Computed values

Q: What does r2SCAN meta-GGA give for AlGaCuTa [Pmmm]?
A: The average Bader charge of Ta is 0.25 e, the average Bader charge of Cu is -0.66 e, the average Bader charge of Ga is -0.58 e and the average Bader charge of Al is 0.99 e.

Task: estimate the r2SCAN+rVV10 result for Tc2VO9 [Cmc21].
Answer: average Bader charge of V 2.18 e, average Bader charge of Tc 2.63 e and average Bader charge of O -0.83 e

Task: estimate the r2SCAN+rVV10 result for KTlReBr6 [P-31c].
Answer: average Bader charge of K 0.85 e, average Bader charge of Tl 0.73 e, average Bader charge of Re 1.50 e and average Bader charge of Br -0.51 e

Q: What does r2SCAN meta-GGA give for Ag2HgSiSeS3 [Cm]?
A: The average Bader charge of Ag is 0.43 e, the average Bader charge of Hg is 0.58 e, the average Bader charge of Si is 2.55 e, the average Bader charge of Se is -0.82 e and the average Bader charge of S is -1.06 e.

Task: estimate the r2SCAN+rVV10 result for C17H13ClCuN2O6 [P-1].
Answer: average Bader charge of N -1.32 e, average Bader charge of H 0.10 e, average Bader charge of Cu 1.20 e, average Bader charge of C 0.20 e, average Bader charge of O -1.10 e and average Bader charge of Cl 3.30 e

Q: What does r2SCAN+rVV10 give for OsTaTe4 [Pmn21]?
A: The average Bader charge of Os is -0.36 e, the average Bader charge of Ta is 1.40 e and the average Bader charge of Te is -0.26 e.

Task: estimate the r2SCAN+rVV10 result for C15H11FO [Cc].
Answer: average Bader charge of C 0.07 e, average Bader charge of H 0.08 e, average Bader charge of O -1.19 e and average Bader charge of F -0.70 e

Q: What does r2SCAN meta-GGA give for Nb5Ge3B [P63/mcm]?
A: The average Bader charge of Nb is 0.97 e, the average Bader charge of Ge is -1.18 e and the average Bader charge of B is -1.33 e.

Task: estimate the r2SCAN+rVV10 result for In6SnBr8 [R-3].
Answer: average Bader charge of In 0.71 e, average Bader charge of Sn 1.16 e and average Bader charge of Br -0.68 e

Q: What does r2SCAN meta-GGA give for Rh4Sb3Te5 [R3]?
A: The average Bader charge of Rh is -0.33 e, the average Bader charge of Sb is 0.43 e and the average Bader charge of Te is 0.01 e.

Q: What does r2SCAN meta-GGA give for SrCuAu4Zn2 [R-3m]?
A: The average Bader charge of Sr is 1.45 e, the average Bader charge of Cu is 0.33 e, the average Bader charge of Au is -0.71 e and the average Bader charge of Zn is 0.54 e.

Task: estimate the r2SCAN meta-GGA result for Li2CaSiS4 [I-42m].
Answer: average Bader charge of Li 0.89 e, average Bader charge of Ca 1.58 e, average Bader charge of Si 2.72 e and average Bader charge of S -1.52 e

Task: estimate the r2SCAN meta-GGA result for W14VTa [Cmmm].
Answer: average Bader charge of Ta 0.76 e, average Bader charge of V 0.89 e and average Bader charge of W -0.12 e

Q: What does r2SCAN+U give for PuLi4O4 [C2/m]?
A: The average Bader charge of Li is 0.89 e, the average Bader charge of Pu is 2.25 e and the average Bader charge of O is -1.46 e.

Task: estimate the r2SCAN meta-GGA result for Ba4PdIn [P21/m].
Answer: average Bader charge of Ba 0.94 e, average Bader charge of Pd -1.74 e and average Bader charge of In -2.02 e

Q: What does r2SCAN meta-GGA give for AlPO4 [P-1]?
A: The average Bader charge of Al is 2.60 e, the average Bader charge of P is 3.95 e and the average Bader charge of O is -1.64 e.